First-principles data

orthorhombic Bi2SiO5 (Cmc21, orthorhombic)
functional: r²SCAN
optical dielectric constant calculated with r2SCAN: 4.55

RbMoAsO6 (Ima2, orthorhombic)
functional: HSE
theoretical band gap Eg: 3.55 eV

Mg3CdTa2O9 (P3c1)
functional: r²SCAN
theoretical band gap Eg: 4.12 eV

zinc beryllium selenide (ZnBe3Se4) (I-42m, tetragonal), temperature: 300, bands: hse06, carriers: holes, doping: 19
functional: strained cells' stresses (r2SCAN)
longitudinal elastic modulus (AMSET input): 140 GPa

O3-type NaTiS2
functional: GGA-PBE
net magnetization: 0.18 μB/atom

CsLuO2 (R32)
functional: r²SCAN
net magnetization: 0.00 μB/atom

lithium platinum telluride (LiPtTe) (F-43m, cubic)
functional: linear response in r2SCAN
dimensionless e-ph coupling constant: 0.65

Mo2Se3S (P-6m2)
functional: r2SCAN+rVV10
lowest zone-center optical phonon frequency: 109 cm-1
highest Γ-point phonon frequency including LO–TO splitting: 400 cm-1

molybdenum oxide (MoO3) (P63, hexagonal)
functional: r²SCAN
mass per unit volume: 3.99 g/cm³
energy above the lowest-energy combination of other phases: 8 meV atom⁻¹
cohesive energy: 5.60 eV atom⁻¹
measured: MoO3 (orthorhombic, Pnma): density = 4.69 g/cm³, cohesive energy = 2136 kJ/mol, or 5.535 eV per atom (atomization energy at 0 K)

Co2AsO6 (P312)
functional: r²SCAN
largest atomic magnetic moment: 2.89 Bohr magnetons
volume magnetization μ0M: 0.70 T
absolute DOS spin polarization at EF: 100 %
lowest energy among non-FM spin configurations, referenced to FM: 5 meV per magnetic atom

YHO (P42/mmc, tetragonal)
functional: r²SCAN
formation energy from the elements: -2.48 eV atom⁻¹

MoRe2B4C (P3m1, trigonal)
functional: time-dependent LDA
main peak position of the TDDFT energy-loss function: 27.7 eV